First-principles data

Calculations on interstitial H near the interface of amorphous HfO2 on amorphous InGa3Zn2O8 (0.2 Å into the amorphous InGa3Zn2O8 from interface 1, bonded to 1 O at charge +1, bonded to 1 Hf + 1 Zn at charge -1) with DFT-HSE06 (remark: one site in one model; one charge is only metastable; this method missed its lab check; includes rebonding) yield a vertical level above valence band of amorphous InGa3Zn2O8 (charge 0 to +1) of 0.49 eV, a relaxation energy after the vertical transition (charge 0 to +1) of 5.45 eV and a mass-weighted displacement ΔQ between the charge states (+1/0) of 6.0 amu^½ Å.
With DFT-HSE06, we obtain for extra H atom at an interstitial site near the amorphous Al$_2$O$_3$/amorphous InGa$_3$Zn$_2$O$_8$ interface (3.0 Å from interface 2 in a-InGa$_3$Zn$_2$O$_8$, bonded to 1 O for q = +1 and to 1 Ga + 1 In for q = -1) (remark: one site in one model; a metastable level; the glass itself may hold the carrier; not converged with the cell's size; this method missed its lab check; includes rebonding) a vertical level above valence band of amorphous InGa3Zn2O8 (charge 0 to -1) of 1.58 eV, a relaxation energy after the vertical transition (charge 0 to -1) of 0.96 eV and a mass-weighted displacement ΔQ between the charge states (0/-1) of 4.6 amu^½ Å.